Simulation summary

Q: What does HSE06 hybrid DFT give for Si_{N} in AlN (charge +1, spin 1, about Cs symmetry, nucleus: N with 4 Al at 1.88 to 1.91 Å, 3.25 Å from the atom with the most spin)?
A: The smallest-magnitude principal value of the ¹⁴N hyperfine tensor is 2.53 MHz, the intermediate-magnitude principal value of the ¹⁴N hyperfine tensor is 2.56 MHz, the ¹⁴N HFC tensor principal value of greatest magnitude is 5.83 MHz and the core-polarization contribution to the ¹⁴N isotropic hyperfine coupling constant is -0.98 MHz.

Task: estimate the HSE06 hybrid DFT result for a N_{i}-N_{i} pair in GaN (charge +1, spin 1/2, about C1 symmetry, nucleus: N with 1 N at 1.40 Å and 3 Ga at 1.94 to 2.01 Å, 1.4 Å from the atom with the most spin).
Answer: smallest-magnitude principal value of the ¹⁴N hyperfine tensor -3.05 MHz, intermediate-magnitude principal value of the ¹⁴N hyperfine tensor -3.33 MHz, ¹⁴N HFC tensor principal value of greatest magnitude 4.27 MHz and core-polarization contribution to the ¹⁴N isotropic hyperfine coupling constant -1.68 MHz

Q: What does HSE06 hybrid DFT give for V_{N} in β-Si3N4 (charge 0, spin 1/2, on the N site with 3 Si at a mean 1.73 Å, about Cs symmetry, nucleus: N with 3 Si at 1.72 to 1.75 Å, 4.59 Å from the atom with the most spin)?
A: The smallest-magnitude principal value of the ¹⁴N hyperfine tensor is 16.9 MHz, the intermediate-magnitude principal value of the ¹⁴N hyperfine tensor is 17.0 MHz, the ¹⁴N HFC tensor principal value of greatest magnitude is 25.5 MHz and the core-polarization contribution to the ¹⁴N isotropic hyperfine coupling constant is -2.49 MHz.

Q: What does HSE06 hybrid DFT give for a N_{i}-P_{Si} pair in 4H-SiC (4H polytype, charge +1, spin 1/2, on the quasi-cubic site of Si, about C1 symmetry, nucleus: N with 1 C at 1.36 Å and 2 Si at 1.70 to 1.72 Å, part of the defect, 1.36 Å from the atom with the most spin)?
A: The smallest-magnitude principal value of the ¹⁴N hyperfine tensor is -7.03 MHz, the intermediate-magnitude principal value of the ¹⁴N hyperfine tensor is -7.37 MHz, the ¹⁴N HFC tensor principal value of greatest magnitude is 7.40 MHz and the core-polarization contribution to the ¹⁴N isotropic hyperfine coupling constant is -3.78 MHz.

Task: estimate the HSE06 hybrid DFT result for a N_{O}-N_{O} pair in ZnO (charge +1, spin 1/2, about C1 symmetry, nucleus: N with 1 N at 1.18 Å and 2 Zn at 2.10 to 2.11 Å, part of the defect, 1.18 Å from the atom with the most spin) (remark: this charge is never the stable one).
Answer: smallest-magnitude principal value of the ¹⁴N hyperfine tensor -14.7 MHz, intermediate-magnitude principal value of the ¹⁴N hyperfine tensor -16.9 MHz, ¹⁴N HFC tensor principal value of greatest magnitude 48.0 MHz and core-polarization contribution to the ¹⁴N isotropic hyperfine coupling constant -19.7 MHz

Task: estimate the HSE06 hybrid DFT result for a V_{O}-V_{O} pair in orthorhombic Si2N2O (Cmc2_1) (charge -1, spin 1/2, about Cs symmetry, nucleus: N with 3 Si at 1.72 to 1.80 Å, 4.36 Å from the atom with the most spin, mean of 2 alike).
Answer: smallest-magnitude principal value of the ¹⁴N hyperfine tensor 16.6 MHz, intermediate-magnitude principal value of the ¹⁴N hyperfine tensor 16.7 MHz, ¹⁴N HFC tensor principal value of greatest magnitude 19.3 MHz and core-polarization contribution to the ¹⁴N isotropic hyperfine coupling constant -0.51 MHz

Q: What does HSE06 hybrid DFT give for a N_{O}-N_{O} pair in monoclinic HfO2 (P2_1/c) (charge +1, spin 1/2, on the O site with 3 Hf at a mean 2.08 Å and the O site with 3 Hf at a mean 2.08 Å, about C1 symmetry, nucleus: N with 1 N at 1.36 Å and 3 Hf at 2.19 to 2.20 Å, part of the defect, 1.36 Å from the atom with the most spin)?
A: The smallest-magnitude principal value of the ¹⁴N hyperfine tensor is -8.78 MHz, the intermediate-magnitude principal value of the ¹⁴N hyperfine tensor is -9.30 MHz, the ¹⁴N HFC tensor principal value of greatest magnitude is 29.1 MHz and the core-polarization contribution to the ¹⁴N isotropic hyperfine coupling constant is -12.1 MHz.